DFT results

crystal  symmetry  method  magnetic moment per atom [μB per atom]
Co9Y4Si5  R-3m  PBE  0.00